At the PET-MAD-S 1.6+D3(BJ) (machine-learned potential) level, ε-InSe shows a volume of 29.3 Å^3/atom.
At the r2SCAN meta-GGA level, IrPdPt₂Si₄ (Pm) (+2% (001) biaxial strain) shows a volume of 15.1 Å^3/atom.
According to r2SCAN meta-GGA, PtSi₂Ta (P4/mmm) has a volume of 14.5 Å^3/atom.
According to PET-OMAD-S (machine-learned potential), NbO₁₀TaV₂ (Pm) (-1.2% (100) biaxial strain) has a volume of 12.8 Å^3/atom.
At the DFT (PBE) level, CrFeNi₂ (Pmmm) shows a volume of 11.3 Å^3/atom.
At the GFN1-xTB (tight binding) level, AsGa₂P (Cm) (uniaxial strain ∥ [001]: -1%) shows a volume of 23.0 Å^3/atom.
At the DFT (PBEsol) level, O₈Si₂SnTi (Immm) shows a volume of 9.5 Å^3/atom.
According to GFN1-xTB (tight binding), Al₅As₃P₂ (Imm2) has a volume of 21.5 Å^3/atom.